| compound | symmetry | case | method | E_vac − E_VBM [eV] | expt. |
|---|---|---|---|---|---|
| trigonal tellurium(0001) slab | - | 6.0 Å film | PBEsol+D3 | 5.48 | Te (P3121): ionisation energy = 4.9 eV (photoemission threshold) |
| wurtzite GaSb | P63mc | (10-10) surface, 11.4 Å film | revPBE | 4.25 | GaSb (F-43m): ionisation energy = 4.76 eV |
| cubic rubidium tetrahydroborate(0 0 1) slab | F4̄3m | 17.4 Å film | HSE06 | 7.50 | - |
| β-silicon nitride(0001) slab | P6₃/m | 5.9 Å film | LDA | 6.59 | - |